Calculated properties

compound & case & method & remark & nuclear quadrupole coupling constant C$_{Q}$ of ⁷³Ge [MHz] & EFG asymmetry (V$_{xx}$ − V$_{yy}$)/V$_{zz}$ & spin density integrated over the atom's Voronoi cell [electrons] \\
\hline
alpha-quartz germanium dioxide & pair made of a P atom occupying a Ge lattice site and an Y atom occupying a Ge lattice site, charge +1, spin 1/2, about C1 symmetry, nucleus: Ge with 4 O at 1.74 Å, 3.68 Å from the atom with the most spin & HSE06 & a lower, rearranged state exists & 11.5 & 0.82 & 0.000 \\